| Formula | System | Method | Remark | ²⁹Si Fermi contact term [MHz] | ²⁹Si dipolar hyperfine coupling T (A∥ = a_iso + 2T) [MHz] |
|---|---|---|---|---|---|
| 4H-SiC | substitutional Ga impurity at the Si site paired with H in an interstitial position, 4H polytype, charge -1, spin 1/2, on the quasi-cubic site of Si, about Cs symmetry, nucleus: Si with 4 C at 1.89 to 1.91 Å and 1 H at 2.00 Å, 2.0 Å from the atom with the most spin | DD-PBE0 on HSE06 geometries | this charge is never the stable one; the isotropic part lacks core polarization | -36.9 | 0.41 |